DFT results

Q: What does r2SCAN with half a core hole give for an O atom (neighbours Zn at 1.98 Å (which has 4 O), In at 2.08 Å (5 O), In at 2.13 Å (4 O), Ga at 2.32 Å (4 O); 2.23 Å from the defect) at an O vacancy (charge 0; the missing O was bonded to 1 In, 2 Ga and 1 Zn; nearest metals Ga at 1.5 Å, Ga at 1.7 Å, Zn at 2.2 Å, In at 2.4 Å and Ga at 3.5 Å) in amorphous InGaZnO$_4$ (a-InGaZnO$_4$) (convolved with a 1 eV broadening function, energies calibrated on the observed peak of ZnO) (remark: not checked against measurements; a learned potential made the glass)?
A: The O K-edge absorption intensity at the top of peak 1 of 4 (as a cross section) is 1.16 Mb, the σ$_{peak}$ (O K-edge, 2nd of 4 peaks) is 0.76 Mb, the oxygen K-edge X-ray absorption cross section at peak 3 of 4 is 0.88 Mb and the cross section at the 4th of 4 maxima in the O K-edge XANES is 0.72 Mb.